Within r2SCAN, a (100)-oriented surface of palladium zinc silicide Pd₂ZnSi [P2₁] is found to have a surface energy of 1.2 J/m2.
Within r2SCAN+D4, GaSeI(112̄0) surface [R3m] is found to have a surface energy of 0.2 J/m2.
Within r2SCAN, Sc₃CuSiS₇(101̄0) surface [P6₃] is found to have a surface energy of 0.5 J/m2.
Within r2SCAN, a (100)-oriented surface of MgNbIrZn intermetallic [F4̄3m] is found to have a surface energy of 2.1 J/m2.
The (111) surface of W3ReGa2C [Fd-3m] was studied in PBEsol, where its surface energy equals 1.9 J/m2.
Within r2SCAN, the (110) surface of YMgAlGeO6 [C2] (remark: may be polar) is found to have a surface energy of 1.2 J/m2.
Bi₃SbS₆(102̄) surface [P2₁/m] was studied in r2SCAN+rVV10, where its surface energy equals 0.3 J/m2.
A (130)-oriented surface of YZn intermetallic [Cmcm] was studied in r2SCAN, where its surface energy equals 1.1 J/m2.
Within r2SCAN+rVV10, Sr₁₆Ge₃As₂Te₇(112̄) surface [P1] (remark: may be polar) is found to have a surface energy of 0.7 J/m2.
The (010) surface of WB2O6 [P21212] was studied in r2SCAN+U+rVV10, where its surface energy equals 0.6 J/m2.
Ga₃Tl₂Li₃K₄F₁₈(013) surface [Immm] was studied in r2SCAN, where its surface energy equals 0.5 J/m2.
The (10-13) surface of Sc2Co3Ga [P63/mmc] was studied in r2SCAN, where its surface energy equals 1.9 J/m2.
zinc tin diphosphide(0001) surface [R3̄m] was studied in r2SCAN+rVV10, where its surface energy equals 0.2 J/m2.
Within r2SCAN, the (131) surface of Cd2I3Br [Cmc21] is found to have a surface energy of 0.1 J/m2.
A (210)-oriented surface of beryllium thorium oxide BeThO₃ [Pm3̄m] was studied in r2SCAN (remark: may be polar), where its surface energy equals 1.7 J/m2.
Within r2SCAN, a (001)-oriented surface of titanium iron cobalt nitride TiFe₃Co₂N [P4/mmm] is found to have a surface energy of 1.5 J/m2.
A (101)-oriented surface of Ni₆RuZn intermetallic [I4₁/amd] was studied in r2SCAN, where its surface energy equals 2.2 J/m2.
Within r2SCAN+rVV10, SnAgCaKO₄(101) surface [P2₁/c] is found to have a surface energy of 0.8 J/m2.
Within r2SCAN, Sr₂₃SiO₂₄(100) surface [Cm] (remark: may be polar) is found to have a surface energy of 0.6 J/m2.
Within r2SCAN, a (0001)-oriented surface of tantalum molybdenum sulfide Ta₄Mo₃S₁₄ [R3] is found to have a surface energy of 0.0 J/m2.
A (101̄0)-oriented surface of barium hafnium oxide Ba₄HfO₆ [R3̄c] was studied in r2SCAN, where its surface energy equals 0.8 J/m2.
The (0001) surface of CoPdPt2 [R-3m] was studied in r2SCAN, where its surface energy equals 1.3 J/m2.
Within r2SCAN, Mg₁₂TeS₁₁(001) surface [Pmmm] is found to have a surface energy of 0.4 J/m2.
Within r2SCAN+rVV10, the (0001) surface of LiSnN [P63mc] (remark: may be polar) is found to have a surface energy of 1.0 J/m2.
A (0001)-oriented surface of nickel beryllium germanide Ni₅BeGe₃ [P6₃/mcm] (NM calculation) was studied in r2SCAN (remark: perhaps lowered by a distortion), where its surface energy equals 1.1 J/m2.
The (02-21) surface of Na3Ti8N12 [P-3m1] was studied in r2SCAN, where its surface energy equals 1.1 J/m2.
A (131̄)-oriented surface of molybdenum nitride Mo₁₅N₁₆ [Cm] was studied in r2SCAN, where its surface energy equals 2.3 J/m2.
Within r2SCAN, fluorite-type magnesium difluoride(311) surface is found to have a surface energy of 0.4 J/m2.
Hg₁₀GeTcSe₄S₈(112̄) surface [P1] was studied in r2SCAN+rVV10, where its surface energy equals 0.3 J/m2.
Within r2SCAN, a (310)-oriented surface of Li₈Ga intermetallic [I4/mmm] (remark: perhaps lowered by a distortion) is found to have a surface energy of 0.5 J/m2.
Within r2SCAN, a (130)-oriented surface of hafnium zirconium phosphide HfZr₂P [P4₂/n] is found to have a surface energy of 1.9 J/m2.
Within r2SCAN, a (110)-oriented surface of barium lead sulfide BaPbS₂ [P2₁/c] is found to have a surface energy of 0.4 J/m2.